Within LDA, ordered Ga1.5Al0.5NSb (space group Cm) (remark: doubtful: it includes the strain energy of another functional's geometry) is found to have an energy of formation of -0.35 eV/atom.
Within PET-OMat-S (machine-learned potential), Al7N2P4As (space group R3m) is found to have an energy of formation of -0.56 eV/atom.
Within r2SCAN, AgCuIn2Se3S (space group P1) is found to have an energy of formation of -0.56 eV/atom.
YCoBN (space group P4/nmm) was studied in LDA, where its energy of formation equals -1.35 eV/atom.
V5Cr intermetallic (space group P4/mmm) was studied in HSE06, where its energy of formation equals 0.14 eV/atom.
Within optB88-vdW, AuSbS2 (space group Pnma) is found to have an energy of formation of -0.19 eV/atom.
ordered Hf0.5Ti0.5NiW (space group Imm2) was studied in HSE06, where its energy of formation equals 0.03 eV/atom.
Y4In2O (space group I4/mmm) was studied in LDA, where its energy of formation equals -1.31 eV/atom.
Within MS0, ordered Ta0.5Nb0.5N (space group Fmmm) is found to have an energy of formation of -0.65 eV/atom.
Mg2Zn3S5 (space group R3m) was studied in PET-MAD-S 1.6 (machine-learned potential), where its energy of formation equals -1.27 eV/atom.
Within HSE06, KSrP (potassium strontium phosphide) (space group F-43m) (remark: doubtful: it includes the strain energy of another functional's geometry) is found to have an energy of formation of -0.72 eV/atom.
Within WC, KNa2Ag3SbP (space group R3m) (remark: doubtful: it includes the strain energy of another functional's geometry) is found to have an energy of formation of -0.29 eV/atom.
Within PET-OMAD-S (machine-learned potential), Cu5AuIn2 intermetallic (space group I4/mmm) is found to have an energy of formation of 0.00 eV/atom.
Within LDA, BaAgBiSe3 (barium silver bismuth selenide) (space group P2_1/m) (remark: doubtful: it includes the strain energy of another functional's geometry) is found to have an energy of formation of -0.90 eV/atom.
Within MS2, MgYPdAg intermetallic (space group F-43m) is found to have an energy of formation of -0.51 eV/atom.
CuAuBi3 intermetallic (space group P2_1/m) was studied in HSE06, where its energy of formation equals 0.06 eV/atom.
Ta3Sn2PbSe6 (tantalum tin lead selenide) (space group P-62m) was studied in r2SCAN, where its energy of formation equals -0.70 eV/atom.
HfTaPtSe6 (hafnium tantalum platinum selenide) (space group P3m1) was studied in HSE06 (remark: doubtful: it includes the strain energy of another functional's geometry), where its energy of formation equals -0.95 eV/atom.
TiVCN (space group P4mm) was studied in HSE06, where its energy of formation equals -1.11 eV/atom.
VPd3Se4 (space group P-43m) was studied in r2SCAN, where its energy of formation equals -0.47 eV/atom.
L10 PtPd was studied in MACE-MPA-0 (machine-learned potential), where its energy of formation equals 0.03 eV/atom.
ordered Al0.25In0.75OCl (space group Fmm2) was studied in LDA, where its energy of formation equals -1.90 eV/atom.
AgCu2AsTe4 (space group I-42m) was studied in rev-vdW-DF2, where its energy of formation equals 0.05 eV/atom.
Au3TaSe4 (gold tantalum selenide) (space group P-43m) was studied in LDA, where its energy of formation equals -0.27 eV/atom.